DFT results

1. Sr3Co(CN)3 (P63/m), (11-20) surface, ending in N (out of SrN) over Sr (out of SrN), N (out of SrN), C, Sr (out of SrN) and SrCN, from the bulk band edges: HSE electron affinity (EA) 1.0 eV
2. Cs$_{3}$SbS$_{4}$·H$_{2}$O(100) surface (P2$_{1}$/c), top layer S, then Cs, from the bulk band edges: HSE electron affinity (EA) 2.3 eV
3. Ba1 Ge2 P2(001) surface (P4$_{2}$mc), top layer a half layer of Ba, then 2 Ge, from the bulk band edges: HSE electron affinity (EA) 2.9 eV
4. C$_{16}$H$_{6}$O$_{8}$Zn$_{2}$(110) surface (C2/c), top layer O, then O and H, from the bulk band edges: r²SCAN+rVV10 electron affinity (EA) 3.1 eV
5. Mg2SeS (R-3m), (10-17) surface, ending in half a plane of Se over Mg, from the bulk band edges: r²SCAN electron affinity (EA) 3.0 eV
6. SnGeO3 (P21/c), (210) surface, ending in 2 O over Sn2Ge2, from the bulk band edges: r²SCAN+rVV10 electron affinity (EA) 3.5 eV
7. ordered In$_{0.75}$Al$_{0.25}$As(210) surface (P$\bar{4}$3m), top layer a half layer of In, then As, from the bulk band edges: HSE electron affinity (EA) 4.3 eV
8. Cd1 Cu2 Ge1 S2 Se2(101) surface (C2), top layer CuS, then CdGeSe$_{2}$, from the bulk band edges: HSE electron affinity (EA) 4.6 eV
9. Al3 C3 Y1(10$\bar{1}$1) surface (P6$_{3}$/mmc), top layer a half layer of Y, then AlC, from the bulk band edges: HSE electron affinity (EA) 3.2 eV
10. Ca1 Mg3 N4 Si1(001) surface (I4$_{1}$/a), top layer Ca, then N, from the bulk band edges: r²SCAN electron affinity (EA) 0.3 eV
11. La2ZrS5 (Pnma), (011) surface, ending in La over S, from the bulk band edges: HSE electron affinity (EA) 2.9 eV
12. Au2 Ba1 Se2(001) surface (I4$_{1}$/amd), top layer a half layer of Au, then Se, from the bulk band edges: HSE electron affinity (EA) 2.8 eV
13. CrSbSe3 (Pnma), (001) surface, ending in Se over Sb, from the bulk band edges: r²SCAN+rVV10 electron affinity (EA) 4.3 eV
14. yttrium oxytungstate (Y$_{2}$WO$_{6}$) (P2$_{1}$2$_{1}$2$_{1}$), (001)-oriented surface, top layer O, then O, from the bulk band edges: r²SCAN electron affinity (EA) 4.2 eV
15. Bi1 Nb1 O6 Ti1(001) surface (P1), top layer a half layer of Bi, then O and O, from the bulk band edges: r²SCAN electron affinity (EA) 3.0 eV
16. sodium hexafluoroantimonate(V) (NaSbF$_{6}$) (Fm$\bar{3}$m), (111)-oriented surface, top layer a half layer of Na, then 3 F, from the bulk band edges: r²SCAN electron affinity (EA) 4.3 eV
17. Ba3NiTa2O9 (P-3m1), (0001) surface, ending in half a plane of Ni over Ba, from the bulk band edges: HSE electron affinity (EA) 0.3 eV
18. huntite-type YSc$_{3}$(BO$_{3}$)$_{4}$(10$\bar{1}$1) surface, top layer O, then O and B, from the bulk band edges: r²SCAN electron affinity (EA) 2.2 eV
19. SrRhTeO6 (P312), (10-11) surface, ending in O over O and Te, from the bulk band edges: HSE electron affinity (EA) 5.3 eV
20. O1 Si2 Sr6(001) surface (P2$_{1}$/c), top layer a half layer of O, then 2 Sr, from the bulk band edges: HSE electron affinity (EA) 2.1 eV
21. β-TeO2 (Pbca), (001) surface, ending in half a plane of Te over half a plane of O, half a plane of O, half a plane of Te and Te, from the bulk band edges: r²SCAN+rVV10 electron affinity (EA) 2.3 eV
22. ScRhZn4 (F-43m), (110) surface, ending in half a plane of Zn over ScRhZn2, from the bulk band edges: HSE electron affinity (EA) 3.3 eV
23. Fe2 K4 O5(010) surface (P2$_{1}$/c), top layer O, then O and KFe, from the bulk band edges: r²SCAN+U electron affinity (EA) 0.7 eV
24. Ag1 As2 La1 Zn1(10$\bar{1}$2) surface (P3m1), top layer As, then Ag, from the bulk band edges: HSE electron affinity (EA) 3.3 eV